hexagonal Bi<sub>2</sub>GaTlO<sub>6</sub> (space group P-6m2, hexagonal) was studied in SevenNet-0+D3(BJ) (machine-learned potential), where its E<sub>form</sub> equals -1.27 eV atom⁻¹.
In2GaN3 (space group Imm2) was studied in PET-OMAD-S+D3(BJ) (machine-learned potential), where its E<sub>form</sub> equals -0.24 eV atom⁻¹.